## amorphous Ta2O5 with 4.7 OH per nm², reaction C2H3O2* + H2 → AcOH + H* at a full inhibitor layer of acetic acid (bound by AcOH + OH* → C2H3O2* + H2O; 3.9 per nm²), 1.27 nm² cell, gas at 10 Pa
transition-state theory on HSE06-D3(BJ)//r2SCAN+rVV10 results
remark: r2SCAN+rVV10 missed its lab check on layers' densities and losses; one patch of a glass that a learned potential made; the loss may only thin the layer; the reference surface relaxed to a lower form; the slab has a lower form
log10 of the net rate per site in s⁻¹, ignoring competing reactions (150 °C): -14.4
log10 of the net rate per site in s⁻¹, ignoring competing reactions (250 °C): -10.3
log10 of the net rate per site in s⁻¹, ignoring competing reactions (350 °C): -7.5
log10 of the net rate per site in s⁻¹, ignoring competing reactions (450 °C): -5.6

## the gas-phase dissociative ionization e⁻ + HfCl(OH)3 → Hf(OH)3⁺ + Cl + 2 e⁻
ωB97M-V//ωB97X-D3(BJ) results
remark: not checked against measurements
thermochemical threshold energy at 0 K: 11.79 eV

## gas-phase silylation Al(CH3CH(CH3)O)(CH3)2 + SiH4 → Al(CH3CH(CH3)O)(SiH3)(CH3) + CH4
PW6B95-D3(BJ)//ωB97X-D3(BJ) results
remark: not checked against measurements
activation enthalpy at 298 K (from separated reactants, singlet path): 139.5 kJ/mol

## clean Ru(0001), reaction MoCl5 → MoCl4* + Cl* at a full inhibitor layer of acetic acid (bound by AcOH → C2H3O2* + ½ H2; 7.6 per nm²), less one molecule per cell,, in-plane cell area 1.57 nm², pressure of the gas 10 Pa
transition-state theory on r2SCAN+rVV10 results
remark: not checked against measurements; from a constrained structure, not a true saddle; the adsorbed precursor is ionized, so this holds only at about one per cell; the inhibitors move aside, over an unknown barrier; the product can fall back, so it assumes a further step that takes 1 s; the top may be a constrained point on the way into the layer; with estimated vibrations
log10 of the net rate per site in s⁻¹, ignoring competing reactions (250 °C): 3.5
log10 of the net rate per site in s⁻¹, ignoring competing reactions (400 °C): 2.4
log10 of the net rate per site in s⁻¹, ignoring competing reactions (550 °C): -0.3

## gaseous BMe2(OMe), name: methoxydimethylborane
ωB97M-V//ωB97X-D3(BJ) results
C 2p share of the orbital emptied by vertical ionization: 49 %
O 2p share of the orbital emptied by vertical ionization: 26 %
B 2p share of the orbital emptied by vertical ionization: 9 %
H 1s share of the orbital emptied by vertical ionization: 8 %
root-mean-square radius of the orbital emptied by vertical ionization: 1.8 Å

## the reaction SiO* → O* + Si* on Al-terminated RuAl(100)
rev-vdW-DF2 results
remark: this method missed its lab check
activation barrier from the adsorbed reactant: 0.97 eV
energy of the transition state relative to the gas-phase reactant: -1.54 eV

## beta-gallium(III) oxide (space group C2/m), C substitutional on O (C_O), most stable configuration of each charge state
hybrid DFT (HSE06) results
remark: not checked against measurements
transition level above valence band (+4/0): 2.30 eV

## gaseous YCl2Br, name: bromodichloroyttrium
ωB97X-D3(BJ) results
Y-Cl distance (center to ligand): 2.429 Å
Y-Br distance: 2.580 Å
Br-Y-Cl angle: 120 degrees
Cl-Y-Cl angle: 119 degrees

## amorphous AlF₃, reaction Al(NMe2)2* + F* → Al vacancy + AlF(NMe2)2(g) at a top Al atom (originally bonded to 5 F), surface unit cell of 1.39 nm²
r2SCAN+rVV10 results
remark: not checked against measurements; one site of one small amorphous model
desorption energy of the etch product: 4.73 eV

## a-SiO₂ (4.1 OH/nm²), O atom (in C4H11O3Si; bonded to C and Si) of the adsorbed product of the step O-Si(OEt)3* + H2O → O-Si(OH)(OEt)2* + EtOH (earlier: Si(OEt)4 binds at O-H and loses OEt as EtOH), θ = 0.69 nm⁻²
HSE06 ΔSCF on r2SCAN+rVV10 geometries results
remark: not checked against measurements; one small patch, and a learned potential made the glass; the surface is metastable, as it has a lower form; the product may have lower forms
core-level O 1s binding-energy shift (relative to O bonded to C and Si in gaseous Si(OEt)4): 0.25 eV

## scandium-doped Hf₀.₅Zr₀.₅O₂ in the polar Pca2_1 phase, Sc on 6.25% of cation sites with compensating V_O on 1.56% of O sites, ε = -2% (biaxial), (111) film, Hf₁₅Zr₁₅Sc₂O₆₃ SQS supercell, uniform P reversal, oxygen moving across the cation planes via a Pbcm structure
DFT (r2SCAN) results
remark: not checked against measurements
switching barrier: 148.8 meV per formula unit
energy of the reversed state relative to the start, with the dopants left in place: 8.8 meV per formula unit
spontaneous polarization (half the charge switched along c): 66.8 μC/cm²

## a free-standing (010) film of 6 cation layers cut from polar orthorhombic (Pca21) Hf0.5Zr0.5O2, polar axis c, Hf and Zr in alternate planes, at +3% biaxial strain, bare
PBEsol on r2SCAN+rVV10 geometries results
remark: not checked against measurements
surface energy (mean of both faces, relative to the equally strained crystal): 1.64 J/m2
energy relative to the bulk monoclinic (P21/c) phase without strain: 609.9 meV per cation
energy of the equally strained crystal that it was cut from relative to the bulk monoclinic (P21/c) phase without strain: 127.9 meV per cation
magnitude of the difference between its faces' vacuum levels: 0.00 eV

## 4H-silicon carbide (space group P6₃mc), P–vacancy defect pair (P_Si–v_C), most stable configuration of each charge state
hybrid DFT (HSE06) results
remark: its two charges lie on unlike sites or axes; not checked against measurements
transition level above the valence band top at a hydrostatic volume change of -1.5% (+1/0): 2.150 eV
transition level above the valence band top at a hydrostatic volume change of +1.5% (+1/0): 2.155 eV
transition level above the valence band top at -2% biaxial strain in the (001) plane (+1/0): 2.133 eV
transition level above the valence band top at -1% strain under uniaxial stress along [100] in the most favourable orientation (+1/0): 1.997 eV
transition level above the valence band top at +1% strain under uniaxial stress along [100] in the most favourable orientation (+1/0): 2.043 eV

## a-HfO₂ (6.7 OH/nm²), reaction O-H* + MoCl5 → O-MoCl4* + HCl at a full inhibitor layer of ethanol (bound by EtOH + OH* → C2H5O* + H2O; 5.9 per nm²), less one molecule per cell,, in-plane cell area 1.19 nm², pressure of the gas 10 Pa
transition-state theory on optB88-vdW//r2SCAN+rVV10 results
remark: not checked against measurements; from a constrained structure, not a true saddle; one patch of a glass that a learned potential made; with estimated vibrations
log10 of the reaction probability per collision (400 °C): -3.7

## bixbyite indium(III) oxide (space group Ia3̄), W–O defect pair (W_In–Oᵢ), In site (6 × O, 2.13–2.23 Å), q = +1
DFT (r2SCAN) results
remark: such values missed their lab check
initial-state O 1s binding-energy shift from the perfect crystal (one atom 3.2 Å from the defect's centre): 0.35 eV
initial-state O 1s binding-energy shift from the perfect crystal (one atom 3.3 Å from the defect's centre): 0.32 eV
initial-state O 1s binding-energy shift from the perfect crystal (one atom 3.4 Å from the defect's centre, the 3rd highest in value of 3 sorts there): -0.09 eV
initial-state O 1s binding-energy shift from the perfect crystal (one atom 3.4 Å from the defect's centre, the 2nd highest in value of 3 sorts there): 0.31 eV
initial-state O 1s binding-energy shift from the perfect crystal (one atom 3.4 Å from the defect's centre, the highest in value of 3 sorts there): 0.46 eV
initial-state O 1s binding-energy shift from the perfect crystal (one atom 3.6 Å from the defect's centre): 0.39 eV

## a (001) superlattice of perovskite SrTiO3 and LaAlO3, 1 and 1 cation planes in turn, stress-free, space group P4bm, pseudocubic axes a ≤ b, single domain at 0 K and fixed strain
r2SCAN+rVV10 with PBEsol's Born charges and ε∞ results
remark: this method missed its lab check; omits the quantum motion that keeps real SrTiO3 non-polar
permittivity between fields of ±1 MV/cm (normal to the layers): 26.7
polarization induced by 1 MV/cm (normal to the layers, in the stiffer sense): 2.27 μC/cm²
energy density stored at 1 MV/cm (normal to the layers, in the stiffer sense): 1.12 J/cm³
polarization induced by 1 MV/cm (normal to the layers, in the softer sense): 2.28 μC/cm²
energy density stored at 1 MV/cm (normal to the layers, in the softer sense): 1.14 J/cm³

## aqueous-phase scission of the gallium–oxygen bond in Ga(OH)₂(H₂O)-OGa(OH)₂(H₂O) (a molecular model for Ga₂O₃) by H₂SO₄, with 3 extra waters treated explicitly, 1 mol L⁻¹ preassembled etchant, metal first coordinates the incoming group
ωB97M-V/SMD//B3LYP-D4 results
remark: this method missed its lab check; the change with temperature is unreliable; the metal has fewer neighbors than in many solids, so may react far more easily than its film; the metal may hold too few waters; ωB97M-V's barriers on metals are below measured ones; forms with a further bridge, which can be much lower, were left out
Gibbs energy barrier at 80 °C (largest rise from the reactants or any minimum reached first): 57.4 kJ/mol
log10 of the Eyring rate per bond in s⁻¹ (80 °C, 1 mol/L of preassociated etchant): 4.4
Gibbs energy barrier at 160 °C (largest rise from the reactants or any minimum reached first): 58.6 kJ/mol
log10 of the Eyring rate per bond in s⁻¹ (160 °C, 1 mol/L of preassociated etchant): 5.9

## gas-phase dissociation CoCp(CO) → Co(CO) + Cp
ωB97M-V//ωB97X-D3(BJ) results
remark: not checked against measurements; unsure, as CCSD(T) disagrees; spin-contaminated
bond dissociation energy at 0 K: 3.82 eV

## Cu(100) whose terrace holds 3.9 Cl atoms per nm², etch step *CuCl + *Cl → CuCl2(g) (the Cu is an adatom, and takes Cl from the terrace), surface unit cell of 1.01 nm²
RPBE//r2SCAN+rVV10 results
remark: not checked against measurements; a higher saddle may lie on the way; the open-shell product is less sure
overall barrier (largest rise from any state to a later one, desorption included): 2.12 eV

## CN_ads → C_ads + N_ads on Ir(111) (C precoverage = 3.9 nm⁻²), 1.03 nm² surface supercell
rev-vdW-DF2 results
remark: this method missed its lab check on clean surfaces' barriers; the barrier may be too high, as the path starts above the reactants' lowest state; the layer rearranges into a higher form than its reference, and a lower one may exist; the search may have missed a lower arrangement of the layer
activation barrier from the adsorbed reactant: 2.20 eV
reverse activation barrier from the separately adsorbed products: 1.68 eV
energy of the transition state less that on the clean surface, both relative to the gas: 1.01 eV

## Rh2Si (space group Pnma), randomly placed Si atoms on Rh sites, 6.2 per 100 lattice sites, or 9% of the Rh sites
DFT (PBEsol) results
remark: the perfect host distorts too
root-mean-square displacement of the atoms from their lattice sites: 0.23 Å
largest principal strain against the perfect crystal at equal volume (in any cell, uncertain by up to 2 points): 2.5 %

## AlCl₃ on AlN(0001) where each top Al atom carries either OH (three in four) or H₂O (one in four), not dissociated, surface concentration 1.00E14 cm-2
r2SCAN+rVV10 results
remark: not checked against measurements; the slab has an unscreened polarization field; counts from the monomer, though the vapour can be largely dimers; the surface is metastable, as it has a lower form; a bond of the surface opens
adsorption energy (negative if bound): -2.94 eV

## amorphous 1:1:2 indium-gallium-zinc oxide, Zn atom (neighbours O at 1.99, 2.08, 2.13 and 2.23 Å; H at 1.74 Å; nearest metal In at 3.02 Å; 1.74 Å from the defect) at an O vacancy holding one H (charge 0; as H on metal; the missing O was bonded to 1 In and 3 Zn; nearest metals Zn at 1.7 Å, In at 1.9 Å, Zn at 2.1 Å, Zn at 2.6 Å and Zn at 3.5 Å)
HSE06 on r2SCAN geometries results
remark: not checked against measurements; a learned potential made the glass; it may ionize in a larger cell; the isotropic part lacks core polarization; this form is never the stable one in HSE06
isotropic ⁶⁷Zn hyperfine coupling: 72.0 MHz
principal ⁶⁷Zn hyperfine value (smallest in size): 69.0 MHz
principal ⁶⁷Zn hyperfine value (middle in size): 69.5 MHz
principal ⁶⁷Zn hyperfine value (largest in size): 77.6 MHz

## the gas-phase reaction HfCpCl3 → HfCpCl2 + Cl
ωB97M(2)//PBE0-D3(BJ) results
remark: not checked against measurements
bond dissociation enthalpy at 298 K: 489.0 kJ/mol

## the aqueous cleavage of the Ge-Ge bond of Ge(GeH3)(SiH3)(OH)-GeH3 (a cluster model of SiGe) by OH⁻, 3 further explicit waters, etchant at 1 mol/L, associative path
ωB97M-V/SMD//B3LYP-D4 results
remark: this method missed its lab check
Gibbs energy of the reactant complex relative to the separated reactants (25 °C): 14.0 kJ/mol
Gibbs energy of the first transition state relative to the separated reactants (Ge-O forms and H transfer, 25 °C): 32.5 kJ/mol
Gibbs energy of the first intermediate relative to the separated reactants (adduct, 25 °C): 30.8 kJ/mol
Gibbs energy of the second transition state relative to the separated reactants (Ge-Ge breaks, 25 °C): 69.8 kJ/mol
Gibbs energy of the second intermediate relative to the separated reactants (with the bond broken and a new group on the center, 25 °C): 53.8 kJ/mol
Gibbs energy of the third transition state relative to the separated reactants (H transfer, 25 °C): 83.2 kJ/mol

## the gas-phase ion-pair formation e⁻ + AlCl2(NCO) → AlCl(NCO)⁺ + Cl⁻ + e⁻
B2GP-PLYP-D3(BJ)//ωB97X-D3(BJ) results
remark: not checked against measurements
thermochemical threshold energy at 0 K: 9.14 eV

## MgCp2 adsorbed on bare NiSi(010), in the setting Pnma, whose b is the shortest axis, coverage 0.89 per nm², intact
rev-vdW-DF2 results
remark: not checked against measurements; may include a relaxation of the slab itself; partly dissociated, with a bond stretched by over 18%; the thin slab distorts; the surface is metastable, as it has a lower form; at best metastable, as a reacted form is lower in r2SCAN+rVV10
adsorption energy (negative if bound): -1.53 eV

## aqueous cleavage of the Si-Si bond of Si(SiH3)(PH2)(OH)-SiH3 (a cluster model of silicon with phosphorus) by water, in neat water with 3 additional explicit waters, associative route
DLPNO-CCSD(T)/CBS//B3LYP-D4 plus ωB97M-V/SMD solvation results
remark: this method missed its lab check
Gibbs energy of the reactant complex relative to the separated reactants (25 °C): 17.2 kJ/mol
Gibbs energy of the intermediate relative to the separated reactants (adduct, 25 °C): 109.0 kJ/mol
Gibbs energy of the second transition state relative to the separated reactants (Si-Si breaks and 2 H transfers, 25 °C): 122.5 kJ/mol
Gibbs energy of the product complex relative to the separated reactants (25 °C): -71.8 kJ/mol

## free-standing monolayer 2H-MoSe₂ with Mo replacing Se next to a vacancy of Se in the opposite Se plane
r2SCAN+rVV10 results
remark: such values missed their lab check
transition level above valence band (-1/-2): 2.25 eV
transition level below conduction band (-1/-2): -0.68 eV
transition level relative to the vacuum level (-1/-2): -3.33 eV

## gas-phase dissociative electron attachment e⁻ + InMe3(C2H4) → InMe2(C2H4)⁻ + CH3
r2SCAN-D4//ωB97X-D3(BJ) results
remark: not checked against measurements
thermochemical threshold energy at 0 K: 1.60 eV

## gaseous Sc(SH)2, name: bis(sulfanyl)scandium
r2SCAN-D4//ωB97X-D3(BJ) results
remark: not checked against measurements
vertical ionization energy: 7.01 eV
adiabatic ionization energy: 6.55 eV
vertical electron affinity: 1.24 eV
adiabatic electron affinity: 1.29 eV
anion vertical detachment energy: 1.31 eV

## gas-phase reaction SiBr4 + H2O → SiBr3(OH) + HBr
PBE0-D3(BJ) results
magnitude of the transition state's imaginary frequency: 222 cm-1
O-H distance in the transition state (breaking bond): 1.078 Å
Si-Br distance in the transition state (breaking bond): 2.797 Å
Br-H distance in the transition state (forming bond): 1.844 Å
Si-O distance in the transition state (forming bond): 1.763 Å